cubic Ni3ZnB [No. 221] | DFT-LDA | formation energy -0.16 eV per atom
Ba2FeNbO6 [P4/mmm], -1.5% biaxial strain in the (001) plane | CHGNet 0.3.0 (machine-learned potential) | energy relative to the unstrained cell 5.223 meV/atom | mean in-plane stress, positive in tension -4.131 GPa
hexagonal Pd4GeV [No. 187] | vdW-DF-C09 | magnetic moment 0.30 μB per atom
monoclinic Zr2WHfSi4 [No. 6] | r²SCAN | formation energy -0.64 eV per atom
tetragonal Li4BN2Cl [No. 123] | SCAN | volume 17.3 Å³ per atom
Ca2Si3C [R32], -2.4% uniaxial strain along [1-100] | GGA-PBE | lattice constant a 8.235 Å | lattice constant c 10.71 Å | density 2.747 g/cm³ | mean distance to the nearest neighbour 2.298 Å | shortest distance from Si to its first shell of neighbours 1.958 Å | longest distance from Si to its first shell of neighbours 1.965 Å
trigonal GeReS2Se2 [No. 156] | SevenNet-0 (machine-learned potential) (remark: doubtful: it includes the strain energy of another functional's geometry) | formation energy -0.21 eV per atom
monoclinic W2Mo2Se3Te5 [No. 6], under biaxial strain of -1.5% in the (001) plane | r2SCAN+D3(BJ) | volume 23.7 Å³ per atom
rhombohedral Li2IrOsO6 [No. 148], under biaxial strain of -1% in the (0001) plane | GGA-PBE | strain normal to the (0001) plane 1.058 %
rock-salt lead monoselenide [No. 225] | r²SCAN (remark: without LO-TO splitting) | highest zone-center phonon 32 cm⁻¹; vs observed: zone-centre TO phonon = 44 cm⁻¹ (NaCl type, 77 K)
Nb2Se3Te [P3m1] | DFT-LDA | density of states within about 0.2 eV of the Fermi level 0.984 states/eV per atom
monoclinic GeSi2O6 [No. 5], ε = +3% along [100], all other strain components zero | PET-OMat-S (machine-learned potential) (remark: without LO-TO splitting) | highest zone-center phonon 1097 cm⁻¹
TiSSe, two-dimensional (2D) nanosheet | GGA-PBEsol | mean distance to the nearest neighbour 2.443 Å | height between the outermost atoms 2.976 Å | lattice constant a 3.410 Å | mean distance from the Ti site to its 6 nearest neighbours 2.470 Å
orthorhombic zirconium(IV) oxide [No. 29] | SevenNet-0 (machine-learned potential) | formation energy -3.35 eV per atom; vs observed: ZrO2 (baddeleyite, P21/c): formation enthalpy = -258.2 kcal/mol
orthorhombic WCr2B3 [No. 63] | SevenNet-0 (machine-learned potential) | formation energy -0.56 eV per atom
monoclinic SiGe [No. 11], under biaxial strain of +1.2% in the (001) plane | CHGNet 0.3.0 (machine-learned potential) | lowest optical phonon at the zone centre (negative if imaginary) 46.96 cm⁻¹
trigonal lithium indium disulfide [No. 156] | GGA-PBEsol (remark: doubtful) | static dielectric constant 10.4
zircon (ZrSiO4) | GGA-PBE | hole mass (harmonic mean over directions) 2.307 m_e
orthorhombic TaNbN2 [No. 44] | PET-OMat-S (machine-learned potential) | volume 11.0 Å³ per atom
NaBiS2 [I41/amd], +1% biaxial strain in the (001) plane | rVV10 | hole mass (harmonic mean over directions) 0.154 m_e
MgSn3O4, sheet | r²SCAN (remark: doubtful) | electron affinity 2.58 eV
monoclinic TaMoS4 [No. 12], under uniaxial strain of -1.5% in the [010] direction | PBE+D3(BJ) | energy relative to the unstrained cell 2.654 meV/atom | uniaxial stress, positive in tension -3.058 GPa
rutile germanium(IV) oxide, under biaxial strain of +1.6% in the (001) plane | rigid-ion Morse (force field) | energy relative to the unstrained cell 7.034 meV/atom | mean in-plane stress, positive in tension 7.205 GPa
Fe2Ni5 [Immm] | optB88-vdW | magnetic moment 1.19 μB per atom
trigonal Ni4Cu5Sn3 [No. 156] | GGA-PBEsol | volume 13.2 Å³ per atom
tetragonal GeGa2Te4 [No. 119], keeping the GeSc2Te4 lattice | SCAN | density of states within about 0.2 eV of the Fermi level 0.564 states/eV per atom
GaAl7N8 [Cm] | GGA-PBEsol | formation energy -1.41 eV per atom
orthorhombic Ti2NbN3 [No. 63] | vdW-DF-cx | density of states within about 0.4 eV of the Fermi level 0.407 states/eV per atom | energy relative to the I4/mmm order -7.769 meV/atom
In2TeSe, sheet, -2% uniaxial strain in its plane, at right angles to a shortest lattice vector | r²SCAN (remark: doubtful) | electron affinity 4.01 eV
inverse Heusler Ti2CoSi, under biaxial strain of -1% in the (001) plane | GGA-PBE | density 5.613 g/cm³ | mean distance to the nearest neighbour 2.599 Å | shortest distance from Co to its first shell of neighbours 2.599 Å | longest distance from Co to its first shell of neighbours 2.599 Å | strain normal to the (001) plane 1.080 %
Bi3SbTe6 [Pm], -2.4% uniaxial strain along [100] | rev-vdW-DF2 | energy relative to the unstrained cell 2.883 meV/atom | uniaxial stress, positive in tension -1.107 GPa
trigonal ScAl3N4 [No. 156], keeping the GaAl3N4 lattice | GGA-PBE | mean distance to the nearest neighbour 1.893 Å | mean distance from the Sc site to its 4 nearest neighbours 2.016 Å